{"compound": "H/Si(100)-(2×1) (1 ML, one H per dimer atom)", "system": "Cl atom (in Cl2Si; bonded to Si; one of 2 alike) of reacted SiCl2 (inserted into a surface Si-Si bond), surface coverage 0.85 nm⁻²", "method": "HSE06 ΔSCF on r²SCAN+rVV10 geometries", "remark": "its lab check passed, but had no case like this; other products may be lower", "chlorine 2p3/2 ionisation energy referred to the adsorbate-free surface's vacuum level after calibration against a single measured line [eV]": 203.89}
{"compound": "the aqueous equilibrium [Zr(OH)2(H2O)6]²⁺ + C4H6O6 ⇌ [Zr(C4H4O6)(H2O)6]²⁺ + 2 H2O", "system": "ligand, in any protonation state: L-tartrate", "method": "PBE0-D3(BJ)/SMD//B3LYP-D4 with 12 explicit outer waters", "remark": "not checked against measurements, and ωB97M-V/SMD's mean absolute error on binding constants is 1.8 log units", "log K value for the reaction at 25 °C": 10.3}